Calculated properties

SnHg3Se2Te2 (Fmm2) by r2SCAN → E_form -0.16 eV per atom
MoCu₃Zn₂ (P4/mmm, No. 123) by PBEsol → in-plane ρλ product 6.659 10⁻¹⁶ Ω m², c-axis resistivity–mean free path product 12.95 10⁻¹⁶ Ω m², Poisson's ratio νH in the Hill approximation 0.351, vL (polycrystal) 5.077 km/s, transverse elastic wave velocity in the polycrystal 2.433 km/s, Debye temperature ΘD from the average sound velocity 350.0 K
Pb₂Sn₂TeSSe₂ (Pm, No. 6) by r2SCAN → volumetric mass density 6.721 g/cm^3, average nearest-neighbor distance 2.855 angstrom, unit-cell parameter a 7.498 angstrom, cell parameter along the b axis 4.336 angstrom, length of lattice vector c 7.789 angstrom, conventional unit cell angle β 109.0 deg
TeSe₃O₈ (Ama2, No. 40), [010] axis strained uniaxially by -2% by HSE06+D3(BJ) (remark: without LO-TO splitting) → highest phonon wavenumber at q = 0 (without LO–TO splitting) 940 cm⁻¹
LaYCu₂S₄ (P3̄m1, No. 164) by M11 → calculated minimum direct energy gap 8.295 eV
SrZnPtO4 (P2/m) by OFR2 → effective mass of electrons 1.18 m0
Ti (P6/mmm), +2.4% uniaxial strain along [1-100] by r2SCAN (remark: doubtful: the average over energy may be far from the value at the Fermi level itself, and can even change the other way) → density of states N(E) averaged over approximately EF ± 0.2 eV 0.843 states/eV per atom
K2H2TeS (Cm) by r2SCAN → maximum zone-centre phonon frequency ω_max of the modelled cell 4234 cm⁻¹
PbGe₅Si₂ (Pmm2, No. 25) by r2SCAN → calculated band gap 0.00 eV
TaNi₄Cu (F4̄3m, No. 216) by WC → calculated band gap 0.00 eV
Cu₇Si (Fm3̄m, No. 225) by vdW-DF → E_form 0.00 eV per atom
RbScMgBr6 (P312) by r2SCAN → E_form -2.03 eV per atom
TiCu2 (Cmcm) by PBEsol → average volume per atom 12.8 Å3/atom
TiSi2-type titanium digermanide, [001] axis strained uniaxially by -1% by PET-OMAD-S (machine-learned potential) (remark: without LO-TO splitting) → highest phonon wavenumber at q = 0 (without LO–TO splitting) 323 cm⁻¹
BeMg₃O₄ (I4̄2m, No. 121) by MACE-MPA-0 (machine-learned potential) → E_form -2.72 eV per atom
BaScAgS₂Se (Cmcm, No. 63), P = 3 GPa by r²SCAN+D3(BJ)-ATM+SOC → average volume per atom 22.5 Å3/atom